Simulation summary

HSE06 gives SnSi3 (Cm) (+3% biaxial strain in the (001) plane) (remark: without LO-TO splitting) a highest zone-center phonon of 472 cm-1.
r2SCAN gives Bi2TiO5 (Cmc21) a volume of 15.5 Å³/atom.
r2SCAN+D4 gives Zn2Si (Fm-3m, cubic) a formation energy of 0.11 eV/atom.
r2SCAN gives Zn5NiO6 (C2/m, monoclinic) (+3% shear strain between [100] and [010]) a lowest optical phonon at the zone centre (negative if imaginary) of 135.5 cm⁻¹.
PET-OMat-S (machine-learned potential) gives Ir2RhCu (P4mm, tetragonal) a volume of 13.8 Å³/atom.
LDA predicts that CaF2-type chromium(IV) oxide has a largest spin moment on one atom of 1.985 μB.
LDA predicts that HfAuMg2 (F-43m, cubic) has a lowest optical phonon at the zone centre (negative if imaginary) of 92.94 cm⁻¹.
AM05 gives Ta6VCr2Co3 (Immm) a magnetic moment of 0.19 μB/atom.